## α-quartz silicon(IV) oxide [No. 154], defect pair of interstitial oxygen and sulfur at the oxygen position (O<sub>i</sub>–S<sub>O</sub>), charge +1, spin 1/2, about C1 symmetry, nucleus: Si with 3 O at 1.57 to 1.59 Å and 1 S at 2.17 Å, 2.17 Å from the atom with the most spin
PBEsol on HSE06 geometries results
site spin magnetisation (Voronoi-cell integration): 0.005 electrons

## Si (elemental silicon), defect pair of tellurium on a lattice site and tellurium on a lattice site (Te<sub>Si</sub>–Te<sub>Si</sub>), charge +1, spin 1/2, about C3v symmetry, nucleus: Te with 3 Si at 2.56 to 2.57 Å, part of the defect, 2.56 Å from the atom with the most spin
r2SCAN on HSE06 geometries results
remark: probably depends on the cell's size
site spin magnetisation (Voronoi-cell integration): 0.023 electrons

## rutile (titanium(IV) oxide), cobalt at the titanium position (Co<sub>Ti</sub>), charge 0, spin 1/2, about C1 symmetry, nucleus: Co with 6 O at 1.85 to 1.91 Å, part of the defect and with the most spin
HSE06 results
remark: a lower, rearranged state exists
site spin magnetisation (Voronoi-cell integration): 1.044 electrons
N<sub>s</sub>↑ − N<sub>s</sub>↓ in the atom's PAW sphere: 0.006 electrons
p-orbital spin population in the atom's PAW sphere: 0.013 electrons
d-projected spin magnetization within the atom's PAW sphere: 1.019 electrons

## Ge (germanium), copper on a lattice site (Cu<sub>Ge</sub>), at the measured lattice, charge 0, spin 1/2, about Cs symmetry, nucleus: Ge with 4 Ge at 2.45 to 2.48 Å, 3.95 Å from the atom with the most spin, mean of 2 alike
HSE06 results
remark: probably depends on the cell's size; sensitive to the k-mesh
site spin magnetisation (Voronoi-cell integration): 0.016 electrons
N<sub>s</sub>↑ − N<sub>s</sub>↓ in the atom's PAW sphere: 0.001 electrons
p-orbital spin population in the atom's PAW sphere: 0.009 electrons